| compound | space group | theory | result |
|---|---|---|---|
| SbSe2Y4 | #63 | r2SCAN+rVV10 | energy of formation -1.56 eV per atom |
| B4CoMn3 | #6 | DFT-r2SCAN | magnetisation 1.20 T; spin polarisation at Fermi level -31 % |